DFT results

Calculations on Li₂Ag₃PuO₆ (space group No. 12) with r²SCAN shifted to the HSE06 gap yield a theoretical onset above band gap of 0.30 eV, an onset of direct absorption at 10 per μm of 2.20 eV, a direct absorption at 589 nm of 2.9 per μm and an efficiency of an ideal solar cell 0.5 μm thick by direct absorption of 19.7 %.
Calculations on K₂TlPaSe₄ (space group No. 10) with r²SCAN+rVV10 shifted to the HSE06 gap yield a theoretical onset above band gap of 0.72 eV, an onset of direct absorption at 10 per μm of 2.89 eV, a direct absorption at 589 nm of 0.17 per μm and an efficiency of an ideal solar cell 0.5 μm thick by direct absorption of 11.7 %.
With r²SCAN+U shifted to the HSE06 gap, we obtain for CuCoF5 (space group Immm) a theoretical onset above band gap of 0.48 eV, an onset of direct absorption at 10 per μm of 3.20 eV, a direct absorption at 589 nm of 0.00 per μm and an efficiency of an ideal solar cell 0.5 μm thick by direct absorption of 3.5 %.
Calculations on Zn₂AsBr (space group No. 122) with r²SCAN+rVV10 shifted to the HSE06 gap yield a theoretical onset above band gap of 0.14 eV, an onset of direct absorption at 10 per μm of 3.35 eV, a direct absorption at 589 nm of 0.00 per μm and an efficiency of an ideal solar cell 0.5 μm thick by direct absorption of 14.4 %.